{"compound": "Bi3In5", "space_group": "No. 140", "system": "r2SCAN structure", "method": "HSE06 + Boltzmann transport with a constant mean free path", "remark": "the same calculation in r2SCAN missed its lab check; without dispersion, so weakly bound layers or chains may lie too far apart; may not be converged", "effective carrier density derived from the magnitude of the averaged Hall coefficient at 295 K [×10²² cm⁻³]": 2.05, "Hall mobility μ_H at 295 K per nanometer of mean free path [cm² V⁻¹ s⁻¹]": 1.60}
{"compound": "LaNi", "space_group": "Cmcm", "system": "r2SCAN structure, axes a < c < b", "method": "r²SCAN + spin-orbit coupling + Boltzmann transport with a constant mean free path", "remark": "the same calculation in r2SCAN missed its lab check; so anisotropic that a polycrystal's value can lie far from the mean", "effective carrier density derived from the magnitude of the averaged Hall coefficient at 295 K [×10²² cm⁻³]": 5.88, "Hall mobility μ_H at 295 K per nanometer of mean free path [cm² V⁻¹ s⁻¹]": 0.881}